Compound & Case & Method & Remark & Result \\
\hline
Si22C22O33H66 model of organosilicate glass (SiCOH) with a methyl-to-silicon ratio of 1 & one CH4 molecule, most stable location in one simulation box, center-to-nearest-atom distance in undisturbed glass: 2.1 Å, shortest H···H contact: 2.43 Å & PBE0-D3(BJ) on r2SCAN+rVV10 geometries & not checked against measurements; the glass is a bond-switching model & E_sol (vs. free gas, < 0 if bound) -0.23 eV \\
lanthanum-doped wurtzite Al0.75Sc0.25N (16.7% of cation sites) & (0001) film, biaxial strain ε = 0%, one Al28Sc12La8N48 quasirandom cell, no domain walls & r2SCAN+rVV10 & - & frozen-ion piezoelectric constant e33 -0.65 C/m²; e33^int 2.64 C/m²; clamped-ion elastic stiffness C33 332 GPa \\